Calculated properties

compound & symmetry & case & theory & remark & result \\
\hline
Al$_{6}$Cu$_{2}$NiPt & P3m1 & - & AM05 & doubtful: it includes the strain energy of another functional's geometry & formation energy -0.49 eV/atom \\
Ca$_{3}$Ga$_{3}$O$_{14}$SbSi$_{2}$ & P321 & (0001)-plane biaxial strain: +1.5% & GGA-PBEsol & - & volume 12.5 Å³/atom \\
In3AlSbP2As & Ima2 & +1% biaxial strain in the (001) plane & PBE0 & - & calculated smallest direct gap 1.375 eV \\
beta-BW & - & +1.6% strain applied along the [010] axis & GGA-PBEsol & - & density of states within about 0.2 eV of the Fermi level 0.415 states/eV per atom; mean Fermi velocity 6.545 10⁵ m/s; energy relative to the unstrained cell 2.804 meV/atom; uniaxial stress, positive in tension 5.135 GPa \\
AsSbU & P4/nmm & - & PET-OMat-S (machine-learned potential) & without LO-TO splitting & highest zone-center phonon 171 cm-1 \\
KAuC2N2 & R-3m & - & PET-OMAD-S (machine-learned potential) & - & lowest optical phonon at the zone centre (negative if imaginary) 59.40 cm⁻¹ \\
ZrHfS3Se & Cm & - & SCAN+rVV10 & - & calculated smallest direct gap 0.912 eV \\
Ge2SnSiO8 & Pmmm & +1% uniaxial strain along [001] & MACE-MPA-0 (machine-learned potential) & - & volume 10.1 Å³/atom \\
AlAs$_{3}$GaIn & P3m1 & - & r²SCAN & - & volume 24.7 Å³/atom \\
orthorhombic perovskite MoO$_{3}$Sr & Imma & (001)-plane biaxial strain: -0.8% & r²SCAN & - & density of states within about 0.4 eV of the Fermi level 0.377 states/eV per atom; energy relative to the unstrained cell 1.486 meV/atom; mean in-plane stress, positive in tension -2.372 GPa \\
Pb4Cu4TeSSe4 & P-1 & +1.2% biaxial strain in the (100) plane & vdW-DF3-opt2 & - & energy relative to the unstrained cell 0.548 meV/atom; mean in-plane stress, positive in tension 0.387 GPa \\
Ga2Al4Sb3As3 & P3m1 & - & r²SCAN & - & lowest optical phonon at the zone centre (negative if imaginary) 29.14 cm⁻¹ \\
S$_{4}$SeTi & P2/m & biaxially strained by -3.6% in the (100) plane, cell otherwise fixed & LDA & - & calculated band gap 0.40 eV \\
Ge$_{2}$NiPd & P2$_{1}$/m & at 3 GPa & HSE & - & density of states within about 0.2 eV of the Fermi level 0.259 states/eV per atom \\
MnN$_{3}$Sr$_{3}$ & Cmcm & - & r²SCAN & - & volume 18.0 Å³/atom \\
AgPt$_{3}$Zn$_{2}$ & P4/mmm & - & optB88-vdW & doubtful: it includes the strain energy of another functional's geometry & formation energy -0.42 eV/atom \\
AuCu3-type LaPd$_{3}$ & - & - & GGA-PBEsol & - & formation energy -0.79 eV/atom \\
Rb2Li2ZrS4 & C2 & - & MACE-MPA-0 (machine-learned potential) & - & transverse speed of sound in a polycrystal 1.649 km/s; elastic Debye temperature 179.8 K \\
NbSSe$_{5}$Ti$_{2}$ & P3m1 & (0001)-plane biaxial strain: +3% & vdW-DF-cx & - & density of states within about 0.2 eV of the Fermi level 0.519 states/eV per atom \\
Br$_{3}$Cl$_{2}$GeIRb$_{2}$ & Cm & ordered Cm structure with 60% unlike-atom pairs & optB88-vdW & - & reflectance at 589 nm 11.83 %; refractive index at 589 nm 1.972; extinction coefficient at 589 nm 0.338; refractive index at 193 nm 2.272; extinction coefficient at 193 nm 1.036 \\
AuGa4Sb & R-3m & - & GGA-PBEsol & without LO-TO splitting & highest zone-center phonon 163 cm-1 \\
Al$_{5}$AsSe$_{4}$ & Immm & - & r²SCAN & - & volume 19.6 Å³/atom \\
Fe$_{3}$Hf$_{4}$Rh & P4/mmm & - & TASK & - & density of states within about 0.2 eV of the Fermi level 0.632 states/eV per atom; largest spin moment on one atom 2.228 μB \\
β-InSe & - & +2% uniaxial deformation along [0001], cell otherwise fixed & LDA & - & energy relative to the unstrained cell 1.573 meV/atom; uniaxial stress, positive in tension 0.810 GPa \\
Bi$_{2}$GeN & P6$_{3}$/mmc & using the Sc$_{2}$GeN cell parameters & GGA-PBEsol & - & density of states within about 0.2 eV of the Fermi level 0.395 states/eV per atom \\
K$_{4}$Mg$_{2}$SiSn & Amm2 & - & PET-OMat-S (machine-learned potential) & - & bulk modulus 14 GPa \\
AlB$_{8}$InP$_{6}$Sb$_{4}$ & Pm & +1% strain applied along the [010] axis & M06-SX & - & calculated band gap 0.89 eV \\
InSbSeTe$_{2}$ & R3m & at 6 GPa & rev-vdW-DF2 & - & reflectance at 589 nm 64.69 %; refractive index at 589 nm 4.459; extinction coefficient at 589 nm 4.551; refractive index at 193 nm 1.355; extinction coefficient at 193 nm 1.798 \\
Cs3RbK2As2 & P3m1 & on the lattice of Cs3RbK2Sb2 & WC & - & density of states within about 0.2 eV of the Fermi level 0.871 states/eV per atom \\
C2Cl4N3P & Cmcm & at 2 GPa & evGW0@r2SCAN & - & calculated smallest direct gap 6.288 eV \\
InScSe$_{2}$ & R3m & - & r²SCAN & - & volume 25.6 Å³/atom \\
LaO$_{6}$RuSb & P312 & - & CHGNet 0.3.0 (machine-learned potential) & - & bulk modulus 122 GPa \\